Calculated properties

1. amorphous Ga-Zn oxide (Ga:Zn = 2:1), O atom (bonded to 1 Ga and 2 Zn; 3.90 Å from the defect) at interstitial H (charge -1; as H on metal; nearest metals Ga at 1.6 Å, Zn at 1.8 Å, Ga at 3.0 Å, Ga at 3.1 Å and Ga at 3.2 Å): r2SCAN (remark: not checked against measurements; a learned potential made the glass; usually not the lowest form at this charge; includes a lasting rearrangement of the glass; without the cell's charged background, about 0.2 eV higher per unit of positive charge; with the core hole its sign may differ) O 1s binding energy shift in the initial-state approximation, relative to the O mean in the pristine film -0.64 eV, initial-state O 1s core-level shift (CLS) from the same atom's binding energy in the pristine structure -0.08 eV
2. amorphous oxide of In and Zn in the atomic ratio 1:2, O atom (bonded to 1 In and 3 Zn; 3.25 Å from the defect) at an O vacancy (charge +2; the missing O was bonded to 1 In and 3 Zn; nearest metals Zn at 2.1 Å, Zn at 2.3 Å, In at 2.6 Å, Zn at 2.9 Å and Zn at 2.9 Å): r2SCAN (remark: not checked against measurements; a learned potential made the glass; without the cell's charged background, about 0.2 eV higher per unit of positive charge; with the core hole its sign may differ) O 1s binding energy shift in the initial-state approximation, relative to the O mean in the pristine film -0.04 eV, initial-state O 1s core-level shift (CLS) from the same atom's binding energy in the pristine structure -0.09 eV
3. amorphous oxide of In and Ga in the atomic ratio 1:2, O atom (bonded to 4 In; 3.28 Å from the defect) at an O vacancy (charge 0; the missing O was bonded to 2 In and 2 Ga; nearest metals Ga at 1.5 Å, In at 1.8 Å, In at 2.2 Å, Ga at 2.5 Å and Ga at 3.7 Å): r2SCAN (remark: not checked against measurements; a learned potential made the glass; with the core hole its sign may differ) O 1s binding energy shift in the initial-state approximation, relative to the O mean in the pristine film 0.00 eV, initial-state O 1s core-level shift (CLS) from the same atom's binding energy in the pristine structure 0.07 eV
4. amorphous In-Zn oxide (In:Zn = 1:5), O atom (bonded to 1 In and 2 Zn; 3.12 Å from the defect) at an O vacancy holding one H (charge +1; as H on metal; the missing O was bonded to 1 In and 3 Zn; nearest metals In at 2.0 Å, Zn at 2.1 Å, Zn at 2.3 Å, Zn at 3.1 Å and Zn at 3.2 Å): r2SCAN (remark: not checked against measurements; a learned potential made the glass; without the cell's charged background, about 0.2 eV higher per unit of positive charge; with the core hole its sign may differ) O 1s binding energy shift in the initial-state approximation, relative to the O mean in the pristine film -0.26 eV, initial-state O 1s core-level shift (CLS) from the same atom's binding energy in the pristine structure -0.06 eV
5. amorphous InGaZnO_x (In/Ga/Zn molar ratio 1/3/6), O atom (bonded to 1 In, 1 Ga and 1 Zn; 2.59 Å from the defect) at an O vacancy (charge 0; the missing O was bonded to 1 Ga and 3 Zn; nearest metals Zn at 1.5 Å, Ga at 1.6 Å, Zn at 2.0 Å, Zn at 2.7 Å and Zn at 3.5 Å): r2SCAN (remark: not checked against measurements; a learned potential made the glass; with the core hole its sign may differ) O 1s binding energy shift in the initial-state approximation, relative to the O mean in the pristine film -0.29 eV, initial-state O 1s core-level shift (CLS) from the same atom's binding energy in the pristine structure -0.05 eV
6. amorphous InGaZnO_x (In/Ga/Zn molar ratio 3/2/1), O atom (bonded to 1 In and 2 Ga; to 2 In and 1 Ga without the defect; 2.46 Å from the defect) at an O vacancy holding two H (charge 0; as two H on metals; the missing O was bonded to 2 In and 2 Ga; nearest metals Ga at 1.6 Å, Ga at 1.9 Å, In at 2.9 Å, In at 3.4 Å and In at 3.5 Å): r2SCAN (remark: not checked against measurements; a learned potential made the glass; includes a lasting rearrangement of the glass; with the core hole its sign may differ) O 1s binding energy shift in the initial-state approximation, relative to the O mean in the pristine film -0.08 eV, initial-state O 1s core-level shift (CLS) from the same atom's binding energy in the pristine structure 0.84 eV
7. amorphous oxide of In and Ga in the atomic ratio 1:1, O atom (bonded to 1 In and 2 Ga; 3.72 Å from the defect) at an O vacancy (charge +2; the missing O was bonded to 1 In and 2 Ga; nearest metals Ga at 2.2 Å, Ga at 2.3 Å, In at 2.5 Å, Ga at 2.8 Å and Ga at 3.6 Å): r2SCAN (remark: not checked against measurements; a learned potential made the glass; without the cell's charged background, about 0.2 eV higher per unit of positive charge; with the core hole its sign may differ) O 1s binding energy shift in the initial-state approximation, relative to the O mean in the pristine film 0.24 eV, initial-state O 1s core-level shift (CLS) from the same atom's binding energy in the pristine structure 0.00 eV
8. amorphous oxide of In and Ga in the atomic ratio 1:5, O atom (bonded to 3 Ga; 3.97 Å from the defect) at interstitial H (charge -1; as a hydroxyl; nearest metals Ga at 2.5 Å, Ga at 2.5 Å, Ga at 2.6 Å, Ga at 2.6 Å and Ga at 3.0 Å): r2SCAN (remark: not checked against measurements; a learned potential made the glass; metals trap two of the electrons, and in HSE06 such forms are almost never as stable as charge +1; without the cell's charged background, about 0.2 eV higher per unit of positive charge; with the core hole its sign may differ) O 1s binding energy shift in the initial-state approximation, relative to the O mean in the pristine film 0.38 eV, initial-state O 1s core-level shift (CLS) from the same atom's binding energy in the pristine structure 0.12 eV
9. amorphous InGaZnO_x (In/Ga/Zn molar ratio 1/3/2), O atom (bonded to 2 In and 2 Ga; 3.88 Å from the defect) at an O vacancy (charge +2; the missing O was bonded to 2 Ga and 1 Zn; nearest metals Ga at 2.0 Å, Zn at 2.2 Å, Ga at 2.2 Å, Ga at 2.9 Å and Ga at 2.9 Å): r2SCAN (remark: not checked against measurements; a learned potential made the glass; without the cell's charged background, about 0.2 eV higher per unit of positive charge; with the core hole its sign may differ) O 1s binding energy shift in the initial-state approximation, relative to the O mean in the pristine film 0.90 eV, initial-state O 1s core-level shift (CLS) from the same atom's binding energy in the pristine structure 0.33 eV
10. amorphous In-Ga oxide (In:Ga = 2:1), O atom (neighbours Ga at 1.97 Å (which has 4 O), In at 2.17 Å (5 O), In at 2.22 Å (6 O), In at 2.24 Å (5 O); 2.65 Å from the defect) at an O vacancy (charge 0; the missing O was bonded to 4 In; nearest metals In at 1.8 Å, In at 1.9 Å, In at 2.4 Å, In at 2.5 Å and Ga at 3.5 Å): r2SCAN (remark: not checked against measurements; a learned potential made the glass; with the core hole its sign may differ) O 1s binding energy shift in the initial-state approximation, relative to the O mean in the pristine film 0.94 eV, initial-state O 1s core-level shift (CLS) from the same atom's binding energy in the pristine structure 0.32 eV
11. amorphous InGaZnO_x (In/Ga/Zn molar ratio 2/1/3), O atom (bonded to 2 In and 2 Zn; 2.98 Å from the defect) at an O vacancy (charge 0; the missing O was bonded to 2 In and 1 Zn; nearest metals In at 2.0 Å, Zn at 2.3 Å, In at 2.6 Å, Zn at 2.6 Å and In at 3.0 Å): r2SCAN (remark: not checked against measurements; a learned potential made the glass; it may ionize in a larger cell; with the core hole its sign may differ) O 1s binding energy shift in the initial-state approximation, relative to the O mean in the pristine film 0.47 eV, initial-state O 1s core-level shift (CLS) from the same atom's binding energy in the pristine structure 0.12 eV
12. amorphous Ga-Zn oxide (Ga:Zn = 1:1), O atom (bonded to 1 Ga and 2 Zn; 2.98 Å from the defect) at interstitial H (charge -1; as a hydroxyl; nearest metals Zn at 2.2 Å, Zn at 2.3 Å, Zn at 2.4 Å, Zn at 2.5 Å and Zn at 2.8 Å): r2SCAN (remark: not checked against measurements; a learned potential made the glass; metals trap two of the electrons; includes a lasting rearrangement of the glass; without the cell's charged background, about 0.2 eV higher per unit of positive charge; with the core hole its sign may differ) O 1s binding energy shift in the initial-state approximation, relative to the O mean in the pristine film -0.20 eV, initial-state O 1s core-level shift (CLS) from the same atom's binding energy in the pristine structure -0.10 eV
13. amorphous InGaZnO_x (In/Ga/Zn molar ratio 5/1/3), O atom (bonded to 1 In and 2 Zn; 4.00 Å from the defect) at interstitial H (charge +1; as a hydroxyl; nearest metals Ga at 2.5 Å, In at 2.6 Å, In at 2.6 Å, In at 2.9 Å and In at 3.1 Å): r2SCAN (remark: not checked against measurements; a learned potential made the glass; without the cell's charged background, about 0.2 eV higher per unit of positive charge; with the core hole its sign may differ) O 1s binding energy shift in the initial-state approximation, relative to the O mean in the pristine film -0.21 eV, initial-state O 1s core-level shift (CLS) from the same atom's binding energy in the pristine structure 0.03 eV
14. amorphous oxide of In and Zn in the atomic ratio 5:1, O atom (bonded to 1 In and 3 Zn; 2.61 Å from the defect) at an O vacancy holding one H (charge -1; as H on metal; the missing O was bonded to 3 In; nearest metals In at 1.9 Å, In at 2.0 Å, In at 3.4 Å, In at 3.5 Å and Zn at 3.5 Å): r2SCAN (remark: not checked against measurements; a learned potential made the glass; it may ionize in a larger cell; metals trap two of the electrons, and in HSE06 such forms are almost never as stable as charge +1; without the cell's charged background, about 0.2 eV higher per unit of positive charge; with the core hole its sign may differ) O 1s binding energy shift in the initial-state approximation, relative to the O mean in the pristine film -0.14 eV, initial-state O 1s core-level shift (CLS) from the same atom's binding energy in the pristine structure 0.05 eV
15. amorphous oxide of Ga and Zn in the atomic ratio 5:1, O atom (bonded to 3 Ga; 3.42 Å from the defect) at an O vacancy holding one H (charge -1; as H on metal; the missing O was bonded to 3 Ga; nearest metals Ga at 1.8 Å, Ga at 1.8 Å, Ga at 1.9 Å, Zn at 3.6 Å and Ga at 3.6 Å): r2SCAN (remark: not checked against measurements; a learned potential made the glass; metals trap two of the electrons; without the cell's charged background, about 0.2 eV higher per unit of positive charge; with the core hole its sign may differ) O 1s binding energy shift in the initial-state approximation, relative to the O mean in the pristine film 0.03 eV, initial-state O 1s core-level shift (CLS) from the same atom's binding energy in the pristine structure 0.11 eV